According to r2SCAN+rVV10, SbCl3 adsorbed on hydroxylated α-Al2O3(0001), with 15.3 bridging OH per nm² (coverage 0.73 per nm², intact) has a shortest Sb(adsorbate)-O(surface) bond length of 2.70 angstrom, a shortest hydrogen bond donated by surface O-H groups, H···Cl distance of 2.29 angstrom and a largest-magnitude change in Sb-Cl bond length on adsorption (signed) of 0.063 angstrom.